Simulation summary

At the scalar-relativistic MP2 level, the Be–Ca pair (neutral atoms, isolated) (lowest state found, referenced to the free atoms) (remark: not checked against measurements) shows a V(r = 0.7 Å) of 102.1 eV, a V(r = 0.8 Å) of 66.90 eV, a V(r = 0.9 Å) of 43.71 eV, a V(r = 1 Å) of 28.99 eV, a V(r = 1.1 Å) of 19.91 eV and a V(r = 2 Å) of 2.633 eV.